1. 4H-SiC in P63mc, Hg on Si's site, 4H polytype, charge 0, spin 1, on the hexagonal site of Si, about Cs symmetry, nucleus: Hg with 4 C at 2.12 to 2.21 Å, part of the defect, 2.21 Å from the atom with the most spin: PBEsol on HSE06 geometries ∫(ρ↑ − ρ↓) dV over the atom's Voronoi cell 0.205 electrons